According to r2SCAN+rVV10, Fm-3m SrF2(111) on R-3m RbSmO2(0001) has an interfacial work of separation of 0.133 J m-2, a minimum interfacial distance of 3.06 Å and a dipole-induced potential shift at the interface of 0.129 eV. At the r2SCAN+rVV10 level, tetragonal CuInS2(110) covered by orthorhombic LaScO3(100) shows an interfacial work of separation of 1.08 J m-2, a minimum interfacial distance of 2.18 Å and a dipole-induced potential shift at the interface of -0.703 eV. At the r2SCAN+rVV10 level, tetragonal GeO2(100) covered by orthorhombic AlTaO4(001) shows an interfacial work of separation of 2.73 J m-2, a minimum interfacial distance of 1.85 Å and a dipole-induced potential shift at the interface of -1.23 eV. At the r2SCAN+rVV10 level, post-perovskite CaPtO3(110) covered by bixbyite Gd2O3(110) shows an interfacial work of separation of 2.20 J m-2, a minimum interfacial distance of 2.02 Å and a dipole-induced potential shift at the interface of -2.04 eV. At the r2SCAN+rVV10 level, orthorhombic perovskite YScO3(100) covered by face-centered cubic Pd(110) (remark: this method failed a lab check: work of separation) shows an interfacial work of separation of 1.70 J m-2. According to r2SCAN+rVV10, cubic CeO2(111) covered by rhombohedral MgAl2Se4(0001) has an interfacial work of separation of 0.449 J m-2, a minimum interfacial distance of 3.39 Å and a dipole-induced potential shift at the interface of -0.425 eV. According to r2SCAN+rVV10, tetragonal BaSrTi2O6(100) [perovskite (110)] covered by orthorhombic perovskite YScO3(100) has an interfacial work of separation of 2.76 J m-2, a minimum interfacial distance of 1.98 Å and a dipole-induced potential shift at the interface of -0.154 eV. According to r2SCAN+rVV10, hexagonal MoTe2(0001) covered by rhombohedral double perovskite Ba2BiSbO6(0001) has an interfacial work of separation of 0.286 J m-2, a minimum interfacial distance of 3.49 Å and a dipole-induced potential shift at the interface of -0.334 eV. According to r2SCAN+rVV10, Fm-3m Pt(100) on Fm-3m NbN(100) has an interfacial work of separation of 3.80 J m-2, a minimum interfacial distance of 2.37 Å and a CPD of 2.74 eV. According to r2SCAN+rVV10, hexagonal MgTe(10-10) covered by hexagonal CdSe(11-20) has an interfacial work of separation of 0.457 J m-2, a minimum interfacial distance of 2.56 Å and a dipole-induced potential shift at the interface of -0.191 eV. According to r2SCAN+rVV10, hexagonal Al5C3N(0001) covered by hexagonal MoP(10-11) (remark: this method failed a lab check: work of separation) has an interfacial work of separation of 1.75 J m-2. At the r2SCAN+rVV10 level, orthorhombic Cu2GeTe3(010) covered by tetragonal YB4(100), coincidence cell 3 shows an interfacial work of separation of 1.74 J m-2, a minimum interfacial distance of 1.98 Å and a CPD of -0.940 eV. According to r2SCAN+rVV10, hexagonal Nb3S4(10-10) covered by face-centered cubic Al(110) has an interfacial work of separation of 1.54 J m-2, a minimum interfacial distance of 2.35 Å and a CPD of 0.431 eV. According to r2SCAN+rVV10, trigonal Ti6O(10-10) covered by W5Si3-type V5Si3(101) has an interfacial work of separation of 4.54 J m-2, a minimum interfacial distance of 2.46 Å and a CPD of 1.05 eV. According to r2SCAN+rVV10, tetragonal Bi2O2Se(101) covered by rhombohedral NaLuS2(0001) has an interfacial work of separation of 1.09 J m-2, a minimum interfacial distance of 2.28 Å and a dipole-induced potential shift at the interface of -1.65 eV. According to r2SCAN+rVV10, cubic BaMoO3(100) covered by body-centered cubic Na(100) has an interfacial work of separation of 1.40 J m-2, a minimum interfacial distance of 2.48 Å and a CPD of -0.590 eV. According to r2SCAN+rVV10, cubic AlP(110) covered by orthorhombic AlGaN2(100) [wurtzite (11-20)] has an interfacial work of separation of 1.62 J m-2, a minimum interfacial distance of 1.79 Å and a dipole-induced potential shift at the interface of -0.730 eV. According to r2SCAN+rVV10, tetragonal Ta2Ni(110) covered by monoclinic TaAs2(100), coincidence cell 4 has an interfacial work of separation of 4.18 J m-2, a minimum interfacial distance of 2.46 Å and a CPD of 0.965 eV. According to r2SCAN+rVV10, rhombohedral Al2O3(01-12) covered by hexagonal MgTe(10-10) has an interfacial work of separation of 0.675 J m-2, a minimum interfacial distance of 2.02 Å and a dipole-induced potential shift at the interface of 1.29 eV. At the r2SCAN+rVV10 level, monoclinic HfSe3(001) covered by cubic GaP(110) shows an interfacial work of separation of 0.336 J m-2, a minimum interfacial distance of 3.20 Å and a dipole-induced potential shift at the interface of 0.612 eV. At the r2SCAN+rVV10 level, Fd-3m ZnRh2O4(100) on P4/nmm SrHBr(001) shows an interfacial work of separation of 1.09 J m-2, a minimum interfacial distance of 2.44 Å and a dipole-induced potential shift at the interface of 0.207 eV. At the r2SCAN+rVV10 level, cubic BaSnO3(110) covered by cubic Cs2SnCl6(110) shows an interfacial work of separation of 0.295 J m-2, a minimum interfacial distance of 2.71 Å and a dipole-induced potential shift at the interface of -0.246 eV. According to r2SCAN+rVV10, orthorhombic PtSi(011) covered by hexagonal Hf2S(0001) has an interfacial work of separation of 4.25 J m-2, a minimum interfacial distance of 2.60 Å and a CPD of -0.514 eV. According to r2SCAN+rVV10, rhombohedral BaTiO3(11-20) covered by antiferroelectric PbZrO3(001) has an interfacial work of separation of 1.21 J m-2, a minimum interfacial distance of 2.10 Å and a dipole-induced potential shift at the interface of 0.663 eV.